Computed values

An O atom (neighbours Zn at 1.96 Å (which has 5 O), In at 2.04 Å (5 O), In at 2.13 Å (6 O)) in amorphous InGaZnO4 (defect-free, quenched sample 1, rearranged to a lower form, 1 eV broadening, energy scale calibrated to ZnO's measured peak) was studied in LAK with a full core hole on r²SCAN geometries (remark: such values missed their lab check; a learned potential made the glass), where its rising-edge energy at 0.25 Mb in the O K-edge absorption spectrum equals 531.54 eV, its intensity-weighted mean energy of the O K-edge absorption (528–548 eV) equals 538.18 eV, its O K-edge XAS peak position (1st of 2 peaks) equals 534.5 eV and its energy of the 2nd of 2 peaks in the O K-edge XANES equals 538.6 eV.